Calculated properties

According to r²SCAN+rVV10, the reaction O-H* + Sn(NMe2)4 → O-Sn(NMe2)3* + HNMe2 (first ligand exchange) on hydroxylated bixbyite In2O3(111), with 3.4 bridging OH per nm² (1.78 nm² cell) has a d(Sn-O) of the new bond, product of 1.92 Å.